formula & case & theory & remark & calculated first moment of the majority-spin Mn d-derived in-gap band, measured from the VBM [eV] & calculated bottom of the majority-spin Mn d level in the gap, above the valence band edge [eV] & calculated upper band edge of the in-gap Mn d level (majority spin) above the VB edge [eV] & filling of the majority-spin manganese d level in the gap [%] & Mn character of the majority spin in-gap Mn d level [%] \\
\hline
F-43m 3C-SiC with Mn impurities filling 3.12% of the C sites (N_Mn = 1.5×10²¹ cm⁻³) & dopants neutral and periodically arranged, cell fixed at undoped r2SCAN, Wyckoff site symmetry m, no SOC & HSE06 on r2SCAN geometries & not checked against measurements; another form is close in energy, and other methods may prefer it & 0.36 & -0.45 & 0.93 & 100 & 56 \\